HSE06-D3(BJ)//r2SCAN+rVV10 gives the reaction SnH4(g) + H* → SnH3* + H2(g) (exchange with a surface group; the two bonds swap partners) at a surface Si atom that is rebonded to a step on H-covered Si(001)-2×1 with rebonded SB steps (4.73 nm² cell) (remark: not checked against measurements) an adsorption energy of the reactant before it reacts (negative values mean binding) of -0.37 eV, an energy of the separated products relative to the separated reactants of -0.60 eV, a reaction energy from separated reactants to adsorbed products, before desorption of -0.63 eV and an energy required to desorb the gaseous product of 0.04 eV.
ωB97M-V//r2SCAN+rVV10 predicts that the reaction O-SiH2(NEt2)* + NH3 → O-SiH2(NH2)* + HNEt2 (co-reactant's ligand exchange; following O-H* + SiH2(NEt2)2 → O-SiH2(NEt2)* + HNEt2; the grafted Si is bonded to one O of the surface) on α-cristobalite SiO2(101) with 4.9 single silanols per nm² (1.63 nm² cell) (remark: not checked against measurements) has an adsorption energy of the reactant before it reacts (negative values mean binding) of -0.49 eV, an energy of the separated products relative to the separated reactants of 0.11 eV, an energy of the separated products relative to the separated reactants, at the best site found of 0.01 eV, a reaction energy from separated reactants to adsorbed products, before desorption of -0.38 eV and an energy required to desorb the gaseous product of 0.49 eV.